Calculated properties

According to r2SCAN+rVV10, W/Cu(100) (single adatom, 3% biaxial tensile strain) (remark: the adatom is metastable, as it's lower once it enters or rearranges the surface; functionals disagree on its spin) has an energy change on exchange with a surface atom of -1.326 eV.